Ru2Al7 (P-31m)
functional: MS2
remark: doubtful
mean density of states in a window of roughly ±0.2 eV centred on E_F: 0.533 states/eV per atom